Computed values

zinc-blende SiGe, B–vacancy complex (B_Ge–Va_Si), an ordered alloy, charge 0, spin 1/2, about Cs symmetry by DD-PBE0 on HSE06 geometries => net spin on all the B atoms 0.00 electrons, net spin on all the Ge atoms 0.68 electrons, net spin on all the Si atoms 0.32 electrons